| Crystal | Space group | Method | Result |
|---|---|---|---|
| Al2 Ga1 O6 Rh1 | #146 | hybrid DFT (HSE06) | magnetic moment per atom 0.00 μB per atom |
| Ba1 O10 Si2 Sr1 Ti2 | #7 | DFT (r2SCAN) | volume per atom 12.7 Å^3/atom |